Computed values

bare Ru(0001), surface Ru atom (bonded to H and 9 Ru; level with the adsorbate-free surface's top heavy atom; one of 2 alike) beside reacted SiHMe3 (split into C3H9Si (on Ru) and H (on Ru)), coverage 0.99 per nm²
functional: RPBE ΔSCF on r2SCAN+rVV10 geometries
remark: its lab check passed, but had no case like this; other products may be lower
core-level Ru 3d5/2 binding energy (from the Fermi level, calibrated to one measured line): 279.70 eV
core-level Ru 3d5/2 binding-energy shift (relative to the substrate's own line): -0.30 eV